Calculated properties

formula & system & theory & remark & initial-state Zn 1s core-level binding energy shift relative to the Zn average in the defect-free film [eV] & initial-state ΔBE(Zn 1s) vs. the same atom without the defect [eV] \\
\hline
amorphous Ga-Zn-O with Ga:Zn = 1:2 & Zn atom (bonded to 5 O; 3.58 Å from the defect) at an O vacancy holding one H (charge +1; as H on metal; the missing O was bonded to 1 Ga and 3 Zn; nearest metals Ga at 1.8 Å, Zn at 2.3 Å, Zn at 2.4 Å, Zn at 2.5 Å and Zn at 3.6 Å) & r2SCAN & not checked against measurements; a learned potential made the glass; without the cell's charged background, about 0.2 eV higher per unit of positive charge; with the core hole its sign may differ & 0.20 & -0.11 \\
amorphous indium gallium zinc oxide with an atomic ratio of In:Ga:Zn = 1:1:2 & Zn atom (bonded to 4 O; 3.23 Å from the defect) at an O vacancy with one H 3.4 Å away (charge -1; as H on metal; the missing O was bonded to 1 Ga and 3 Zn; the metals nearest to the vacant site are Zn at 1.5 Å, Ga at 1.6 Å, Zn at 2.8 Å, Zn at 3.3 Å and Zn at 3.4 Å) & r2SCAN & not checked against measurements; a learned potential made the glass; metals trap two of the electrons, and in HSE06 such forms are almost never as stable as charge +1; without the cell's charged background, about 0.2 eV higher per unit of positive charge; with the core hole its sign may differ & -0.08 & 0.04 \\